Simulation summary

formula & symmetry & theory & result \\
\hline
Cs1 Te3 Y2 (01$\bar{1}$2) & P$\bar{3}$m1 & r2SCAN+rVV10 & E$_{vac}$ − E$_{F}$ 2.85 eV \\
ordered CaHf$_{0.5}$Zr$_{0.5}$O$_{3}$ & P2$_{1}$/c & G0W0 with spin-orbit coupling & computed band gap E$_{g}$ 6.46 eV \\
Al1 Be1 Ge1 N3 & Cmc2$_{1}$ & r2SCAN meta-GGA & shear modulus 142 GPa; Young modulus 346 GPa \\
LaZn2Ga4 & P-4m2 & DFT (PBEsol) & heat of formation -0.30 eV per atom \\